According to LC-ωPBE-D3(BJ)/SMD//B3LYP-D4 with no outer waters, the conversion of [Hf(OH)2(H2O)6]²⁺ to [Hf(C2H5NO2)(OH)2(H2O)3]²⁺ in water with uptake of one C2H5NO2 and loss of 3 H2O (ligand, in any protonation state: glycinate) (remark: not checked against measurements, and ωB97M-V/SMD's mean absolute error on binding constants is 8.1 log units) has a base-10 logarithm of the equilibrium constant at 25 °C of 9.9.